Q: What does r²SCAN give for a Si dopant on a B site adjacent to a H interstitial in boron nitride in F-43m (charge 0, C3v symmetry, local vibrational mode: the 2nd highest of 2, 2-fold degenerate)?
A: The mode kinetic energy fraction on the defect H is 0.92.

Task: estimate the r2SCAN on HSE06 geometries result for an Ag interstitial in α-aluminum(III) oxide in R-3c (charge +2, spin 1/2, about Ci symmetry, nucleus: O with 4 Al at 1.89 to 2.13 Å and 1 Ag at 2.18 Å, 2.18 Å from the atom with the most spin, mean of 2 alike) (remark: in a test radical the isotropic part was over 25% off the all-electron value).
Answer: ¹⁷O isotropic hyperfine coupling constant 6.58 MHz and ¹⁷O dipolar hyperfine coupling T (A∥ = a_iso + 2T) 0.34 MHz

Q: What does r2SCAN+rVV10 give for a shorted capacitor of wurtzite AlN (0001) between Ti-ended TiN(111) electrodes (8 cation planes thick, rock-salt TiN strained to fit the film, abrupt single-domain model, with 1/3 N removed for each outermost cation at its top interface, polarized away from the top interface, planes counted from the interface that the polarization points away from) (remark: not checked against measurements)?
A: The layer-resolved density of states at EF for cation layer 7 is 0.0018 per eV per cation and the layer-resolved density of states at EF for cation layer 8 is 0.0048 per eV per cation.

Q: What does DD-PBE0 on HSE06 geometries give for a C dopant on an O site adjacent to a Ti dopant on a Zr site in monoclinic zirconium(IV) oxide (charge -1, spin 1/2, on the O site with 4 Zr at a mean 2.21 Å, about C1 symmetry, nucleus: Zr with 6 O at 2.04 to 2.30 Å and 1 C at 2.35 Å, 2.35 Å from the atom with the most spin) (remark: this charge is never the stable one)?
A: The spin-up minus spin-down electron count in the atom's Voronoi cell is 0.083 electrons.

Task: estimate the HSE06-D3(BJ)//r2SCAN+rVV10 result for the ligand transfer F* + SiHCl(CH3)2 → Cl* + SiHF(CH3)2, which hands Cl to a top Hf atom (originally bonded to 6 F) on HfF4(100) (1.52 nm² cell) (remark: not checked against measurements).
Answer: E(most strongly bound state found) − E(separated reactants) -1.30 eV and ΔE from the most strongly bound state found to the isolated products 1.15 eV

Q: What does r²SCAN give for Ca migration by the vacancy mechanism in NiSi2 in Fm-3m (on Si's site, paired with a vacancy of Si) (remark: not checked against measurements; activation energies built on it missed their lab check)?
A: The Em (3D) is 2.08 eV and the peak energy of the highest impurity–vacancy exchange step, measured from the most strongly bound impurity–vacancy pair is 2.08 eV.

Q: What does r2SCAN+rVV10 give for the reaction Ge-O-H* + SiH3(NiPr2) → Ge-O-SiH3* + HNiPr2 (next cycle's ligand exchange; following O-H* + GeCl4 → O-GeCl3* + HCl and then O-GeCl3* + H2O → O-GeCl2(OH)* + HCl and then O-GeCl2(OH)* + H2O → O-GeCl(OH)2* + HCl and then O-GeCl(OH)2* + H2O → O-Ge(OH)3* + HCl; the grafted Ge is bonded to one O of the surface) on α-cristobalite SiO2(101) with 4.9 single silanols per nm² (1.63 nm² cell) (remark: the saddle covers only a later part of the step)?
A: The zero-point correction to the activation barrier (from the start of the path) is 0.07 eV and the zero-point energy correction to the transition-state energy relative to the separated reactants is 0.07 eV.

Q: What does PBEsol give for the band of the bend of OH bonded to two Hf (mixed with the antisymmetric Hf-O stretch of O bonded to three Hf; the 4th highest in wavenumber of 4 such; one mode per cell) at the reacting site after the step O-H* + O-HfCl3* → (O)2HfCl2* + HCl (earlier: HfCl4 binds at O-H and loses Cl as HCl; one surface proton had also moved) on hydroxylated m-HfO2(001) with 7.6 bridging OH/nm² (in-plane cell area of 1.1 nm²) (remark: not checked against measurements; the product may have lower forms)?
A: The surface-normal component of the infrared intensity per cell is 1.7 km/mol.

Task: estimate the HISS result for F on O's site in amorphous InGaZnO4 of low density (5.53 g/cm³) (at an O site originally bonded to Zn at 1.98 Å, In at 2.15 Å, In at 2.40 Å, In at 2.40 Å) (remark: a learned potential made the glass; not checked against measurements; one site in one model).
Answer: Fermi level, counted upwards from the conduction band minimum, at which the ion takes two electrons and parts into a neutral O vacancy and a distant ion (charge +1) 0.20 eV

Task: estimate the r²SCAN result for an O atom (neighbours Ga at 1.89 Å (which has 4 O), In at 2.06 Å (5 O), In at 2.16 Å (6 O)) in amorphous In-Ga-Zn oxide (In:Ga:Zn = 3:2:1) (defect-free, quenched sample 8) (remark: not checked against measurements; a learned potential made the glass).
Answer: O 1s BE shift (initial state only) vs. mean O BE of the defect-free film 0.34 eV

Task: estimate the DD-r2SCAN result for a native Si interstitial in beta-carborundum (spin magnetic moments of 1 and 0 μB in charge states +1 and 0, respectively) (remark: one charge is never the lowest (negative U); such values missed their lab check).
Answer: PL band width W(0 K) for electron capture by the +1 state 0.35 eV and PL band width W(0 K) for hole capture by the 0 state 0.38 eV

Q: What does ωB97M-V//ωB97X-D3(BJ) give for the bimolecular gas-phase exchange SiH3N(CH3)2 + SiF4 → SiH2FN(CH3)2 + SiHF3 (remark: not checked against measurements)?
A: The reaction enthalpy ΔHr (298 K) is -15.0 kJ/mol, the reaction Gibbs energy ΔrG at 100 °C and 1 bar is -18.2 kJ/mol, the reaction Gibbs energy ΔrG at 200 °C and 1 bar is -18.8 kJ/mol, the reaction Gibbs energy ΔrG at 300 °C and 1 bar is -19.3 kJ/mol and the reaction Gibbs energy ΔrG at 400 °C and 1 bar is -19.8 kJ/mol.

Q: What does G0W0@ωB97X-D3(BJ)//ωB97X-D3(BJ) give for gaseous Zr(SiMe3)Cl3 (name: trichloro(trimethylsilyl)zirconium) (remark: not checked against measurements)?
A: The negative of the energy of occupied level 7 relative to vacuum, counted from the highest, degenerate levels grouped is 13.5 eV, the negative of the energy of occupied level 8 relative to vacuum, counted from the highest, degenerate levels grouped is 13.9 eV, the negative of the energy of occupied level 9 relative to vacuum, counted from the highest, degenerate levels grouped is 14.5 eV, the negative of the energy of occupied level 10 relative to vacuum, counted from the highest, degenerate levels grouped is 15.6 eV, the negative of the energy of occupied level 11 relative to vacuum, counted from the highest, degenerate levels grouped is 22.1 eV and the negative of the energy of occupied level 12 relative to vacuum, counted from the highest, degenerate levels grouped is 23.0 eV.

Q: What does G0W0@ωB97X-D3(BJ)//ωB97X-D3(BJ) give for gaseous SiHClBr (name: bromochlorosilyl radical) (remark: not checked against measurements)?
A: The negative of the energy of occupied level 13 relative to vacuum, counted from the highest, degenerate levels grouped is 25.9 eV.

Q: What does LAK on r2SCAN geometries give for an In atom (bonded to 5 O; 3.07 Å from the defect) at interstitial H (charge -1; as a hydroxyl; nearest metals In at 2.5 Å, In at 2.5 Å, In at 2.5 Å, Ga at 2.9 Å and Ga at 3.1 Å) in In-Ga-O in the amorphous phase (In:Ga at. ratio 1:2) (remark: such values missed their lab check, which had only other elements; a learned potential made the glass; metals trap two of the electrons, and in HSE06 such forms are almost never as stable as charge +1; includes a lasting rearrangement of the glass)?
A: The quadrupole coupling constant C_Q of ¹¹⁵In is -250 MHz.

Task: estimate the LAK with a full core hole on r2SCAN geometries result for an O atom (neighbours Zn at 1.94 Å (which has 4 O), Zn at 1.95 Å (5 O), In at 2.08 Å (6 O), In at 2.45 Å (6 O)) in amorphous oxide with a metal composition of In:Ga:Zn = 3:1:1 (quenched sample no. 6, free of defects, convolved with a 1 eV broadening function, energies calibrated on the observed peak of ZnO) (remark: such values missed their lab check; a learned potential made the glass).
Answer: oxygen K-edge XAS onset (0.25 Mb cross-section threshold) 531.41 eV, absorption-weighted mean photon energy ⟨E⟩ at the O K edge from 528 to 548 eV 538.40 eV, position of the 1st of 4 absorption peaks at the O K edge 533.3 eV, position of the 2nd of 4 oxygen K-edge absorption peaks 535.6 eV, O K-edge photoabsorption peak location (no. 3 of 4) 537.6 eV and location of the 4th of 4 maxima in the O K-edge absorption cross-section 539.8 eV

Task: estimate the G0W0@ωB97X-D3(BJ)//ωB97X-D3(BJ) result for gaseous GaH2(SMe) (name: dihydrido(methanethiolato)gallium).
Answer: negative of the energy of occupied level 1 relative to vacuum, counted from the highest, degenerate levels grouped 9.4 eV

Q: What does rev-vdW-DF2 give for a single Ge-for-Si substitution 5.4 Å under the terminating Sc plane of ScSi(010) (in the c < a < b setting) (remark: run without spin, though it may be magnetic)?
A: The z(Ge) − z(top atoms of clean surface) is -5.33 angstrom, the off-site relaxation distance of germanium is 0.06 angstrom, the distance from the germanium atom to its nearest silicon neighbor is 2.50 angstrom, the distance from the germanium atom to its nearest scandium neighbor is 2.75 angstrom, the atoms-in-molecules (AIM) charge of germanium is -1.36 e and the Δr_max (host atoms) is 0.04 angstrom.

Task: estimate the HISS result for an As atom with a dangling bond and two back bonds to Ga near the boundary between Al2O3 and As-terminated (001) GaAs (0.7 Å into the GaAs from interface 1, the upper As-terminated (001) face of GaAs against Al2O3, total charge 0, reaction: As-H → bare As + H on a nearby anion) (remark: one path at one site in one model; not checked against measurements).
Answer: Ea,fwd 1.53 eV

Q: What does TASK give for a near-interfacial C_i defect in the Al2O3-on-4H-SiC(0001) structure (interface 1, 4H-SiC(0001) (Si face) against a-Al2O3, site 3.1 Å into the Al2O3, nearest neighbours 1 Al + 2 O for charge +2 and 4 Al for charge -4) (remark: one site in one model; includes a wider rearrangement of the stack; its depth differs with its charge; the same calculation in HSE06 missed its lab check)?
A: The effective correlation energy U for defect charge q = -1 is 0.07 eV.

Q: What does r2SCAN on HSE06 geometries give for a Ti dopant on a Hf site in hafnon (hafnium(IV) silicate) (charge -2, spin 1, about Cs symmetry, nucleus: O with 1 Si at 1.60 Å, 1 Hf at 2.05 Å and 1 Ti at 2.30 Å, 2.3 Å from the atom with the most spin, mean of 2 alike)?
A: The oxygen-17 quadrupole coupling constant (QCC) is -3.21 MHz and the spin-up minus spin-down electron count in the atom's Voronoi cell is 0.019 electrons.

Q: What does HSE06 give for wurtzite AlN co-doped with Ca (25% of cation sites) and Sn (25% of cation sites) (σ = 0, single SQS configuration, Al24Ca12Sn12N48)?
A: The longitudinal wave velocity along the c axis at constant electric displacement is 7.57 km/s.

Q: What does a mean-field microkinetic model on optB88-vdW//rev-vdW-DF2 (worse than guessing on published processes) give for thermal ALD of Ir on Ir(111) from IrH(CO)4, then CH3CH(CH3)OH (doses: 10 Pa for 2 s then 100 Pa for 10 s, with 5 s purges) (remark: this model missed its lab check; the model has no sink for the precursor's carbon, so any that stays limits growth; unlimited, CVD-like growth from an endless supply of gas)?
A: The net GPC (Ir, 100 °C) is 6.8 atoms/nm².

Task: estimate the rev-vdW-DF2 result for the Ti5Si3(0001) slab with one S atom substituted at the Si site 5.1 Å below its Si/Ti-terminated surface (remark: not fully relaxed).
Answer: z(S) − z(top atoms of clean surface) -5.17 angstrom, off-site relaxation distance of sulfur 0.09 angstrom, distance from the sulfur atom to its nearest titanium neighbor 2.50 angstrom, atoms-in-molecules (AIM) charge of sulfur -1.53 e and Δr_max (host atoms) 0.09 angstrom